Calculated properties

S-decorated V_O near the interface of SiO2 on the polar faces of 4H-polytype SiC, 0.9 Å into a-SiO2 from interface 1 (a-SiO2 on Si-face (0001) 4H-SiC) | HSE06 (remark: one site in one model) | net spin magnetic moment in charge state 0 0.00 μB | distance from the S atom to its nearest bonded neighbor, Si, in the 0 charge state 2.041 Å | IAO partial charge on S (charge state 0) -0.42 e
gallium dangling bond back-bonded to three N atoms with an Cl atom added, near the interface of SiO2 on GaN(1-100), 0.6 Å from interface 1 on the GaN side | HSE06 (remark: one site in one model) | net spin magnetic moment in charge state 0 0.00 μB | distance from the Cl atom to its nearest bonded neighbor, Ga, in the 0 charge state 2.147 Å | IAO partial charge on Cl (charge state 0) -0.22 e
Ga dangling bond (backed by three N) with Si in place of the Ga near the interface of HfO2 on GaN(0001), 0.7 Å deep in GaN, interface 1, Ga-face (0001) GaN/HfO2 | HSE06 (remark: one site in one model) | net spin magnetic moment in charge state 0 0.00 μB | distance from the Si atom to its nearest bonded neighbor, N, in the 0 charge state 1.906 Å | IAO partial charge on Si (charge state 0) 0.69 e
one Si atom on free-standing monolayer h-BN with a four-atom hole (one N and its three neighbours) whose 6 rim atoms each carry one H, where it lands | HSE06-D3(BJ) on r2SCAN+rVV10 geometries | total magnetic moment μ_tot (spin contribution) 2 μB | calculated Γ-point energy gap Eg in a supercell with 74 sheet atoms 2.48 eV
one N atom on free-standing monolayer h-BN with a four-atom hole (one N and its three neighbours) whose 6 rim atoms each carry one H, as landed | HSE06-D3(BJ) on r2SCAN+rVV10 geometries (remark: bonds of the sheet break open) | total magnetic moment μ_tot (spin contribution) 1 μB | calculated Γ-point energy gap Eg in a supercell with 74 sheet atoms 2.73 eV
nitrogen on the oxygen site near the interface of SiO2 on polar-face Al0.25Ga0.75N, 1.1 Å into the a-SiO2 layer from interface 1 with the (0001) metal face of Al0.25Ga0.75N, bonded to 1 Al and 1 Si | HSE06 (remark: one site in one model) | net spin magnetic moment in charge state +2 1 μB | distance from the N atom to its nearest bonded neighbor, O, in the +2 charge state 1.354 Å | IAO partial charge on N (charge state +2) -0.30 e | Hirshfeld spin on the main spin-bearing atom, N, q = +2 0.62 μB
regular Si-Si bond plus S near the Si4O5N2-on-Si(001) interface, a-Si4O5N2 side of interface 2, d = 0.1 Å | HSE06 (remark: one site in one model; the passivant doesn't stay bonded at the defect) | net spin magnetic moment in charge state -2 0.00 μB | distance from the S atom to its nearest bonded neighbor, Si, in the -2 charge state 2.205 Å | IAO partial charge on S (charge state -2) -0.66 e
near-interface Ge vacancy in Al2O3/Ge(001), site coordinated to 4 Ge in the Ge layer, 3.3 Å below its upper (001) interface with Al2O3 (interface 1) | HSE06 (remark: one site in one model) | net spin magnetic moment in charge state -4 0.00 μB | minimum germanium–germanium separation across the vacancy in the -4 charge state 3.18 Å
a Si vacancy near the interface of SiO2 on relaxed Si0.75Ge0.25(001), 1.2 Å into the Si0.75Ge0.25 from interface 1, at a site bonded to 1 Ge + 1 O + 2 Si | HSE06 (remark: one site in one model; its rebonding leaves an atom further out short of a bond) | net spin magnetic moment in charge state 0 0.00 μB | closest Si···Ge approach across the vacancy at charge state 0 2.60 Å
regular Si-Si bond with added F near the interface of SiO2 on relaxed Si0.5Ge0.5(001), 0.7 Å from interface 2 on the Si0.5Ge0.5 side | HSE06 (remark: one site in one model) | net spin magnetic moment in charge state 0 1 μB | distance from the F atom to its nearest bonded neighbor, Si, in the 0 charge state 1.623 Å | IAO partial charge on F (charge state 0) -0.55 e | Hirshfeld spin on the main spin-bearing atom, Si, q = 0 0.49 μB
near-interface oxygen vacancy in the Al2O3/In-terminated InAs(001) stack, 1.1 Å into the amorphous Al2O3 from interface 2, the lower cation-terminated (001) face of InAs against Al2O3, at a site bonded to 2 Al + 1 In | HSE06 (remark: one site in one model) | net spin magnetic moment in charge state +2 0.00 μB | closest Al···In approach across the vacancy at charge state +2 3.42 Å
near-interface V_O–N defect in the a-SiO2/β-Ga2O3(-201) stack, depth 1.0 Å in β-Ga2O3 (from interface 1) | HSE06 (remark: one site in one model) | net spin magnetic moment in charge state +2 1 μB | distance from the N atom to its nearest bonded neighbor, O, in the +2 charge state 1.319 Å | IAO partial charge on N (charge state +2) -0.29 e | Hirshfeld spin on the main spin-bearing atom, N, q = +2 0.53 μB
one F atom on free-standing monolayer h-BN, Stone–Wales defected, arriving from underneath, at its landing site on the relaxed, face-asymmetric defect | rev-vdW-DF2 on r2SCAN+rVV10 geometries (remark: the atom heals the defect) | total magnetic moment μ_tot (spin contribution) 1 μB
interstitial Zn near the a-HfO2/a-InGaZn4O7 interface, 0.5 Å into the amorphous HfO2 from interface 2, bonded to 5 O at charge +2 | HSE06 (remark: one site in one model) | net spin magnetic moment in charge state +2 0.00 μB | distance from the Zn atom to its nearest bonded neighbor, O, in the +2 charge state 1.968 Å | IAO partial charge on Zn (charge state +2) 1.52 e
free-standing monolayer h-BN with a 21.8° tilt boundary of pentagons and heptagons, with N-N bonds, in a periodic sheet of 96 atoms | r2SCAN+rVV10 | total magnetic moment μ_tot (spin contribution) 0.00 μB | radius of the widest straight channel through the sheet (to the nuclei) 1.57 Å | out-of-plane buckling 2.19 Å
a Ga vacancy near the interface of Al2O3 on Ga-terminated GaAs(001), 0.1 Å into the GaAs from interface 1, the upper cation-terminated (001) face of GaAs against Al2O3, at a site bonded to 2 As + 3 O | HSE06 (remark: one site in one model) | net spin magnetic moment in charge state -2 1 μB | minimum oxygen–oxygen separation across the vacancy in the -2 charge state 2.97 Å | Hirshfeld spin on the main spin-bearing atom, As, q = -2 0.32 μB
Zn on Hf's site near the interface of amorphous HfO2 on amorphous InGa3Zn2O8, 1.0 Å into the amorphous HfO2 from interface 1, at a site bonded to 5 O | HSE06 (remark: one site in one model) | net spin magnetic moment in charge state -2 0.00 μB | distance from the Zn atom to its nearest bonded neighbor, O, in the -2 charge state 1.945 Å | IAO partial charge on Zn (charge state -2) 1.52 e
Si on Ga's site with added H near the interface of Si3N4 on the polar faces of GaN, 5.9 Å into the GaN from interface 1, the Ga face, (0001), of GaN against Si3N4 | HSE06 (remark: one site in one model; the passivant doesn't stay bonded at the defect) | net spin magnetic moment in charge state +1 1 μB | Hirshfeld spin on the main spin-bearing atom, Ga, q = +1 0.31 μB
Si vacancy near the interface of HfO2/SiO2 on Si (110), 0.6 Å into the Si from interface 4, the lower (110) face of Si against SiO2, at a site bonded to 1 O + 3 Si | HSE06 (remark: one site in one model; the defect moves or rebonds away from this site) | net spin magnetic moment in charge state 0 0.00 μB | closest O···Si approach across the vacancy at charge state 0 1.64 Å
an O vacancy near the interface of amorphous HfO2 on monolayer MoS2, 6.1 Å into the amorphous HfO2 from interface 2, at a site bonded to 3 Hf | HSE06+D3(BJ) (remark: one site in one model) | net spin magnetic moment in charge state 0 0.00 μB | minimum hafnium–hafnium separation across the vacancy in the 0 charge state 3.31 Å
oxygen vacancy (V_O) in the vicinity of the GeO2/Ge(001) interface, layer: amorphous GeO2, distance from interface 1: 4.8 Å, bonded atoms: 2 Ge | HSE06 (remark: one site in one model) | net spin magnetic moment in charge state +1 1 μB | minimum germanium–germanium separation across the vacancy in the +1 charge state 4.01 Å | Hirshfeld spin on the main spin-bearing atom, Ge, q = +1 0.57 μB
V_O + 2 H near the a-La2O3/a-SiO2 interface, a-La2O3 side of interface 1, d = 1.8 Å | HSE06 (remark: one site in one model) | net spin magnetic moment in charge state +1 1 μB | Hirshfeld spin on the main spin-bearing atom, La, q = +1 0.21 μB
a Ge dangling bond (backed by two Ge and one O) with Sb in place of the Ge near the interface of HfO2 on Ge(001), 0.3 Å into the Ge from interface 2, the lower (001) face of Ge against HfO2 | HSE06 (remark: one site in one model) | net spin magnetic moment in charge state -2 0.00 μB | distance from the Sb atom to its nearest bonded neighbor, Ge, in the -2 charge state 2.581 Å | IAO partial charge on Sb (charge state -2) -0.01 e
O interstitial near the Al2SiO5/GaN(0001) interface, 1.3 Å into the GaN from interface 2, the N face, (000-1), of GaN against Al2SiO5, bonded to 4 Ga at charge +2, bonded to 3 Ga at charge -2 | HSE06 (remark: one site in one model) | net spin magnetic moment in charge state 0 0.00 μB | distance from the O atom to its nearest bonded neighbor, N, in the 0 charge state 1.445 Å | IAO partial charge on O (charge state 0) -0.47 e
Zn_Si close to the interface of the a-SiO2/a-InGaZnO4 heterostructure, model no. 2, layer: amorphous SiO2, distance from interface 2: 5.7 Å, bonded atoms: 4 O | HSE06 (remark: one site in one model) | net spin magnetic moment in charge state -1 1 μB | distance from the Zn atom to its nearest bonded neighbor, O, in the -1 charge state 1.862 Å | IAO partial charge on Zn (charge state -1) 1.55 e | Hirshfeld spin on the main spin-bearing atom, O, q = -1 0.47 μB
near-interface Si vacancy in Si3N4/Si(111), 3.7 Å into the Si from interface 1, at a site bonded to 4 Si | HSE06 (remark: one site in one model; the defect moves or rebonds away from this site) | net spin magnetic moment in charge state -2 0.00 μB | minimum silicon–silicon separation across the vacancy in the -2 charge state 3.40 Å
P vacancy point defect near the junction of InP(001) and In0.5Ga0.5As lattice-coherent with it in the plane, distance from interface 1 into InP = 5.2 Å, 4 bonds to In | HSE06 (remark: one site in one model) | net spin magnetic moment in charge state 0 1 μB | minimum indium–indium separation across the vacancy in the 0 charge state 3.19 Å | Hirshfeld spin on the main spin-bearing atom, In, q = 0 0.31 μB
a Ga vacancy near the interface of HfO2 on GaAs(110), 3.3 Å into the GaAs from interface 2, the lower (110) face of GaAs against HfO2, at a site bonded to 4 As | HSE06 (remark: one site in one model) | net spin magnetic moment in charge state -2 1 μB | minimum arsenic–arsenic separation across the vacancy in the -2 charge state 3.44 Å | Hirshfeld spin on the main spin-bearing atom, As, q = -2 0.36 μB
a Si dangling bond (backed by three Si) with added S near the interface of HfO2 on Si(001), 0.6 Å into the Si from interface 1, the upper (001) face of Si against HfO2 | HSE06 (remark: one site in one model; the passivant also bonds to other atoms; its depth differs with its charge) | net spin magnetic moment in charge state -1 0.00 μB | distance from the S atom to its nearest bonded neighbor, Si, in the -1 charge state 2.111 Å | IAO partial charge on S (charge state -1) -0.52 e
oxygen vacancy (V_O) in the vicinity of the SiO2/Ge(001) interface, layer: amorphous SiO2, distance from interface 2: 5.3 Å, bonded atoms: 2 Si | HSE06 (remark: one site in one model) | net spin magnetic moment in charge state +2 0.00 μB | minimum silicon–silicon separation across the vacancy in the +2 charge state 3.95 Å
C on O's site with added H near the interface of amorphous Al2O3 on β-Ga2O3(-201), depth 0.8 Å in β-Ga2O3 (from interface 1) | HSE06 (remark: one site in one model) | net spin magnetic moment in charge state -1 0.00 μB
O interstitial close to the Si(111)/SiO2 interface, 2.5 Å into the Si from interface 2, bonded to 2 Si at charge 0 | HSE06 (remark: one site in one model) | net spin magnetic moment in charge state 0 0.00 μB | distance from the O atom to its nearest bonded neighbor, Si, in the 0 charge state 1.615 Å | IAO partial charge on O (charge state 0) -0.92 e